Computed values

- Au₂Ag₃In₅Bi₂ [Cm, monoclinic]: PBEsol density of states within about 0.4 eV of the Fermi level 0.368 states/eV per atom
- MnNi₂ [I4/mmm, tetragonal]: PBEsol (remark: not the ground state; doubtful) largest spin moment on one atom 0.568 μB